[DFT-r2SCAN] La5SnGe2 [Fmmm], neutral La vacancy (8-fold site), 32-atom cell: density of states within about 0.4 eV of the Fermi level = 0.851 states/eV per atom
[DFT-HSE06] Ga3Ti5 [C2/c]: density of states within about 0.4 eV of the Fermi level = 0.428 states/eV per atom, spin polarisation near the Fermi level = 10.05 %, largest spin moment on one atom = 0.741 μB